## VAu2 (P6/mmm, hexagonal), constrained to the NbAu2 lattice
optB86b-vdW results
remark: doubtful: a missing or small moment may come from starting with too little spin, or none
magnetic moment: 0.00 μB per atom

## MnTaSe3 (P21/m, monoclinic), P = 4 GPa
rMS-RPBEl results
magnetic moment: 0.00 μB per atom

## inverse Heusler Mn2CoAl (F-43m, cubic)
LDA results
remark: doubtful
magnetic moment: 0.50 μB per atom
experimental value: saturation moment per atom 0.5 μB (inverse Heusler)

## TiIrCoCu (F-43m, cubic)
PBEsol results
magnetic moment: 0.12 μB per atom

## Mn2Pd3Al (P4mm, tetragonal), spins antiparallel between neighbouring (110) planes
PBEsol results
magnetic moment: 0.00 μB per atom

## Ni3Pb (Pm-3m, cubic), constrained to the Pd3Pb lattice
HSE06 results
magnetic moment: 0.50 μB per atom

## Co5GaC2 (Immm), +1% biaxial strain in the (001) plane, other dimensions held
r²SCAN results
remark: doubtful: the cell isn't fully relaxed
magnetic moment: 0.02 μB per atom

## TiHf2VO8 (C222, orthorhombic)
WC results
magnetic moment: 0.08 μB per atom

## Sr3MgFe2O9 (P3m1)
PBEsol results
magnetic moment: 0.00 μB per atom

## NpSe (Fm-3m, cubic)
LDA results
magnetic moment: 1.94 μB per atom

## TiMnAs (P-62m, hexagonal), 120° spin structure
LDA results
magnetic moment: 0.00 μB per atom

## Co3Pt2 (P-3m1, trigonal), (0001) in-plane biaxial strain of +0.75%
PBEsol+SOC results
magnetic moment: 1.08 μB per atom